Simulation summary

Crystal  Space group  Theory  Surface energy [J/m²]  Work function [eV]  observed
rocksalt titanium nitride  Fm-3m  r2SCAN, for its lowest face  1.52  2.75  work function 3.74 eV (approximate value)